DFT results

Q: What does DFT (PBE) give for a nanosheet of gallium nitride (GaN)?
A: The electron affinity is 3.14 eV.

Task: estimate the DFT (PBEsol) result for a nanosheet of Ga2STe2 (remark: doubtful).
Answer: electron work function 5.47 eV

Task: estimate the DFT (r2SCAN) result for barium strontium indium oxide (BaSrIn2O5) (space group Cc, no. 9).
Answer: formation energy -2.34 eV atom⁻¹

Task: estimate the DFT (r2SCAN) result for hafnium tetrachloride (HfCl4) (space group P2/c, no. 13) (remark: doubtful: it includes the strain energy of another functional's geometry).
Answer: formation energy -2.11 eV atom⁻¹
Experimentally, it has a formation enthalpy of -991.9 kJ/mol (298 K).

Task: estimate the DFT-LDA result for MoCrS4 (space group P-6m2) (-1.2% biaxial strain in the (0001) plane).
Answer: strain-induced change in total energy 4.333 meV atom⁻¹ and average in-plane stress (σxx + σyy)/2 (tensile > 0) -3.707 GPa

Task: estimate the DFT (PBE) result for barium calcium titanium oxide (BaCaTi2O6) (space group P4/mmm, no. 123) (under uniaxial strain of +1% in the [001] direction).
Answer: average electron effective mass 0.59 m0

Q: What does DFT (PBEsol) give for ZrIrSi2 (space group Pmc21)?
A: The volume is 15.8 Å^3/atom.

Task: estimate the DFT (r2SCAN) result for hafnium iron palladium silicide (HfFePdSi2) (space group I-4m2, no. 119) (remark: doubtful: it includes the strain energy of another functional's geometry).
Answer: formation energy -0.52 eV atom⁻¹

Task: estimate the SevenNet-0 (machine-learned potential) result for ZrSi3O8 (space group R3m).
Answer: volume 20.3 Å^3/atom

Task: estimate the MACE-MPA-0 (machine-learned potential) result for ordered In0.5Al0.5Sb (space group P-4m2, no. 115).
Answer: lowest ω_opt(Γ) (< 0 if imaginary) 53.88 cm^-1

Q: What does PET-OMat-S (machine-learned potential) give for Ru3Ir intermetallic (space group R-3m, no. 166)?
A: The volume is 14.0 Å^3/atom.

Q: What does GFN1-xTB (tight binding) give for W3MoS4Se4 (space group P3m1, no. 156) (under uniaxial strain of -1.2% in the [1-100] direction) (remark: doubtful)?
A: The harmonic average of the effective mass of holes over crystal directions is 1.862 m0.

Task: estimate the PBE+U result for silver cadmium vanadium oxide (AgCdVO4) (space group Pnma, no. 62) (under uniaxial strain of -3.6% in the [001] direction).
Answer: harmonic average of the effective mass of holes over crystal directions 1.794 m0

Task: estimate the MACE-MPA-0 (machine-learned potential) result for ordered In0.75Ga0.25N (space group R3m, no. 160).
Answer: formation energy -0.04 eV atom⁻¹

Q: What does GLLB-SC give for w-boron nitride?
A: The average electron effective mass is 0.43 m0.

Q: What does SevenNet-l3i5 (machine-learned potential) give for CuGeO2 (space group P4/nmm, no. 129) (at 5 GPa)?
A: The volume is 13.5 Å^3/atom.